Computed values

the reaction Ta(NH2)Cl* → Ta(NH)Cl* + H* on N-terminated ε-TaN(10-11)
functional: harmonic transition-state theory on RPBE//rev-vdW-DF2
log10 of the forward rate constant in s⁻¹ at 200 °C: 4.5
log10 of the forward rate constant in s⁻¹ at 300 °C: 6.0
log10 of the forward rate constant in s⁻¹ at 400 °C: 7.1
log10 of the reverse reaction rate per site in s⁻¹ at unit coverages and 300 °C: -3.4

the reaction Al(N(CH3)2)2Cl* → Al(N(CH3)2)2* + Cl* on Al-terminated Al3Ti(110)
functional: optB88-vdW//rev-vdW-DF2
remark: the same calculation in rev-vdW-DF2 missed its lab check
activation barrier relative to the adsorbed reactant: 0.43 eV
apparent activation barrier, referenced to the gas-phase reactant: -2.41 eV

α-cristobalite SiO2(101) with 4.9 single silanols per nm², etch step (*NH)2(*O)SiF + HF(g) + H2O(g) → (*NH)(*O)SiF2···*NH2 + H2O(g) (HF adding across the Si-N back bond, with H2O as the proton's relay; NH in place of two of the site's O neighbours), 1.63 nm² cell
functional: transition-state theory on rev-vdW-DF2//r²SCAN+rVV10
remark: r2SCAN+rVV10 missed its lab check on barriers
log10(k/s⁻¹) from the adsorbed state at 25 °C: -1.8
log10(k/s⁻¹) from the adsorbed state at 250 °C: 3.9
log10(k/s⁻¹) from the adsorbed state at 600 °C: 7.0

interstitial C at the coincidence interface of B20 CoSi(001) with Ti(0001), areal solute density 1/1.15 nm⁻², commensurate 6:15 surface cells, θ = 0°, ε(Ti) = 3.4%, -0.5%
functional: PBEsol
remark: not checked against measurements; an idealized interface, with no sites tried inside the Ti; the partner has distorted; the interface was relaxed in a higher electronic state
ΔE_seg for the preferred segregation site, vs an interstitial site in bulk CoSi (<0 = bound): -5.41 eV

the gas-phase dissociative electron attachment e⁻ + PMe2(NCO) → PMe(NCO) + CH3⁻
functional: r²SCAN-D4//ωB97X-D3(BJ)
remark: not checked against measurements
thermochemical threshold at 0 K: 2.86 eV

low-density amorphous structure of InGaZnO₄ at 5.53 grams per cubic centimetre, O atom (neighbours Ga at 1.83 Å (which has 4 O), Zn at 1.88 Å (4 O), Zn at 1.92 Å (3 O); 2.6 Å from the defect) at interstitial H (charge 0; as H on metal; nearest metals Zn at 1.7 Å, Zn at 1.8 Å, Ga at 3.1 Å, Zn at 3.4 Å and Ga at 3.6 Å)
functional: HSE06 on r²SCAN geometries
remark: a learned potential made the glass; the structure isn't a minimum in HSE06; this form is never the stable one in HSE06
isotropic ¹⁷O hyperfine constant a_iso: -23.1 MHz
principal value of A(¹⁷O) with the smallest magnitude: -8.6 MHz
intermediate-magnitude ¹⁷O A-tensor principal component: -8.8 MHz
largest-magnitude principal value of the ¹⁷O hyperfine tensor: -51.8 MHz

H/Ru(0001) (1 ML, fcc hollow), C atom (in C5H9N2, which has no bond to the surface; bonded to H and 2 N) of reacted 1,3-dimethylimidazol-2-ylidene (turned into C5H9N2 (with H from the slab, with no bond to the surface)), coverage 0.99 × 10¹⁴ cm⁻²
functional: r²SCAN ΔSCF on r²SCAN+rVV10 geometries
remark: not checked against measurements; other products may be lower
initial-state part of the C 1s shift (relative to C bonded to 2 N in gaseous IMe, after adding the adsorbate-free surface's work function): 5.06 eV

bixbyite In₂O₃ (Ia3̄, No. 206), copper-on-indium substitution, +2 charge state, on the S₆ indium site
functional: r2SCAN
remark: sensitive to a small gap between the defect's levels
radial force constant kr between Cu and each of its 6 nearest O neighbours: 4.3 eV/Å²